Calculated properties

Crystal; Symmetry; Case; Method; Remark; Result
Au4Ag5In; -; (100) thin film, thickness: approx. 7 Å, indexing: ordered cell, substitution: Pt for outermost Ag; r2SCAN; doubtful; near-Fermi-level density of states (DOS, window half-width ≈ 0.2 eV) 0.248 states/eV per atom
orthorhombic Ca3Mg2In3; Immm, #71; (010)-oriented surface, 7.4-Å-thick slab; r²SCAN+D3(BJ)-ATM; -; work function 3.29 eV
hexagonal SrNiCuSi; P-6m2, #187; (11-20)-oriented surface, 6.1-Å-thick slab; GAM; doubtful: it includes the strain energy of another functional's geometry; E_surf 1.07 J/m^2
MgPd2As; -; (001) film, about 8 Å thick (on the ordered crystal's own axes); LDA; -; calculated energy band gap 0.00 eV
tetragonal GdCr2Si2; I4/mmm, #139; (100)-oriented surface, 7.6-Å-thick slab; r2SCAN; doubtful; E_surf 1.78 J/m^2
monoclinic Sn6AsTe3S2; C2/m, #12; gallium incorporated on the tin sublattice (site 1 of 2), substitution level 1/18; PBEsol; -; near-Fermi-level density of states (DOS, window half-width ≈ 0.4 eV) 0.361 states/eV per atom
monoclinic Sn5O6; P21/c, #14; nitrogen incorporated on the oxygen sublattice (site 2 of 3), substitution level 1/24; rVV10; -; substitution energy 4.58 eV
HfTa4VC4; P2/m; S substituting for C (next to 2 Hf, 3 Ta and 1 V), 1 in 16; AM05; -; near-Fermi-level density of states (DOS, window half-width ≈ 0.4 eV) 0.372 states/eV per atom
2H-NbS2; -; phosphorus incorporated on the sulfur sublattice, 2.78% P doping; r²SCAN+D3(BJ); -; "cell parameter a 3.352 Å; unit-cell parameter c 11.90 Å; mean distance between the dopant and its 3 nearest neighbours 2.387 Å; relative change in volume per atom 0.789 %"
tetragonal Hf2ZrC3; I4/mmm, #139; -; optB88-vdW; doubtful: it includes the strain energy of another functional's geometry; E_form -1.13 eV atom⁻¹
rhombohedral Nb4W2RuCu; R-3m, #166; tantalum incorporated on the tungsten sublattice, substitution level 1/8; BEEF-vdW; doubtful: it includes the strain energy of another functional's geometry; substitution energy 0.08 eV
hexagonal FrCoF3; P63/mmc, #194; neutral cobalt vacancy, 30-atom host supercell; r2SCAN; -; "average outward displacement of the defect's nearest neighbors 0.352 Å; maximum atomic displacement in the host lattice 0.410 Å"
orthorhombic Ca8Mg5Zn; Cmmm, #65; -; MACE-MPA-0 (machine-learned potential); -; "shear modulus (VRH average) 12.69 GPa; E_VRH 32.00 GPa; largest normal-mode wavenumber at the simulation cell's Brillouin-zone center 204.2 1/cm; enthalpy of mixing ΔH_mix from the I4/mmm end members Ca4Mg3 and Ca4Zn3 1.259 meV per atom; Poisson's ratio (Hill) 0.261; longitudinal wave speed c_L in a polycrystal 4.577 km/s"
orthorhombic SrMgPd; Pnma, #62; (100)-oriented surface, 7.5-Å-thick slab; r2SCAN; -; work function 3.57 eV
monoclinic Mg4CuGa; C2/c, #15; (001)-oriented surface, 9.5-Å-thick slab; optB86b-vdW; -; work function 3.77 eV
monoclinic Li2CuRhO4; P2/m, #10; gold incorporated on the copper sublattice, substitution level 1/4; HSE06; doubtful: it includes the strain energy of another functional's geometry; substitution energy 1.23 eV